First-principles data

2H-YCuO2 (space group P63/mmc)
functional: MS-B86bl
calculated Eg: 2.8 eV
experiment: YCuO2 (phase not stated): optical gap 3.5 eV

Ge2Zn3O5 (space group Cm)
functional: DFT (r2SCAN)
average electron effective mass: 0.59 mₑ

Y-Nb-Ga compound YNbGa (space group P4/nmm)
functional: DFT-PBEsol
ΔHf: -0.4 eV atom⁻¹

Ba3CaBiTe2Br (space group Immm)
functional: DFT (r2SCAN)
hole conductivity effective mass (directional harmonic mean): 0.376 mₑ
frequency of the highest optical mode at Γ in the computed cell: 144.6 cm-1

Zr2CSi (space group Pmn21)
functional: DFT-PBEsol
density of states N(E) averaged over approximately EF ± 0.2 eV: 0.333 states/eV per atom

NaH2N (space group P-421m), (001) in-plane biaxial strain of -1%
functional: PBEsol+D3(BJ)
lowest q = 0 optical phonon frequency ν_opt (minus sign if imaginary): 160.9 cm-1

Sc-Au-In compound Sc4Au3In (space group R-3m), at p = 1.5 GPa
functional: DFT-PBEsol
remark: without LO-TO splitting
ω_max(Γ): 227 cm-1

Ba2Te2SeS (space group P1)
functional: DFT (r2SCAN)
lowest q = 0 optical phonon frequency ν_opt (minus sign if imaginary): 34.62 cm-1

TiTeSe4 (space group C2/m)
functional: rVV10
ΔHf: -0.5 eV atom⁻¹

Sr2Si3Al (space group P-6m2)
functional: hybrid DFT (HSE06)
calculated Eg: 0.0 eV

tin germanide SnGe4 (space group Imma), biaxially strained by +2.4% in the (100) plane, cell otherwise fixed
functional: vdW-DF-cx
density of states N(E) averaged over approximately EF ± 0.2 eV: 0.076 states/eV per atom

KNaCu2TeSe (space group C2/m)
functional: DFT-PBEsol
atomic volume: 24 Å³/atom

Ta-Pt-Ag compound TaPt2Ag (space group P4/mmm)
functional: DFT-PBEsol
bulk modulus K: 229 GPa

Hf-Au-Zn-In compound HfAuZnIn (space group F-43m)
functional: WC
remark: doubtful
Fermi velocity averaged over the Fermi surface: 4.599 10⁵ m/s

Sc2GeSe4 (space group R-3m)
functional: rVV10
remark: without LO-TO splitting
ω_max(Γ): 264 cm-1

yttrium monoaluminate (YAlO3) (space group Pnma), at p = 3 GPa
functional: DFT-PBEsol
remark: without LO-TO splitting
ω_max(Γ): 732 cm-1